Computed values

According to DFT (PBE), Ga substituting for Al in ZnAl2 (space group P-3m1) (under -3% of biaxial strain in the (0001) plane ({111} on the underlying cubic axes), 12.5% Ga) has a length of lattice vector a of 2.741 angstrom, a lattice parameter c of 7.186 angstrom, an average distance from the dopant site to its 12 nearest neighbors of 2.817 angstrom and a relative change in mean atomic volume of 0.423 %.